A neutral platinum monovacancy in Sc₃Pt₂Zn₉ (space group C2/m) (28-atom cell, chemical potentials of the pure elements) was studied in HSE (remark: doubtful: it includes the strain energy of another functional's geometry), where its formation energy equals 3.08 eV.
Within HSE, a neutral niobium monovacancy in NbWMo₂ (space group Fm3̄m) (32-atom cell, chemical potentials of the pure elements) (remark: doubtful: it includes the strain energy of another functional's geometry) is found to have a formation energy of 5.05 eV.
A neutral Mn interstitial in Mn4CrO8 (space group C2/m) (26-atom cell, from the pure elements) was studied in r²SCAN (remark: not the ground state; doubtful), where its formation energy equals -2.75 eV.
A neutral Sc-on-Al antisite (site 2 of 2) in Sc2InAl3N6 (space group P-3m1) (48-atom cell, from the pure elements) was studied in optPBE-vdW (remark: doubtful: it includes the strain energy of another functional's geometry), where its formation energy equals -0.84 eV.
A neutral aluminum monovacancy (4-fold site) in IrAl₆Si₂ (space group P31m) (27-atom cell, chemical potentials of the pure elements) was studied in r²SCAN, where its formation energy equals 1.65 eV.
A neutral F vacancy (1-fold site) in BaAg2TiF8 (space group P2/m) (36-atom cell, from the pure elements) was studied in SevenNet-0 (machine-learned potential), where its formation energy equals 3.47 eV.
A neutral Y vacancy (site 1 of 2) in CaY3Si8 (space group P-4m2) (24-atom cell, from the pure elements) was studied in HSE (remark: doubtful: it includes the strain energy of another functional's geometry), where its formation energy equals 2.85 eV.
Within AM05, a neutral rubidium monovacancy in Rb₂AgBr₃Cl (space group Amm2) (28-atom cell, chemical potentials of the pure elements) is found to have a formation energy of 4.24 eV.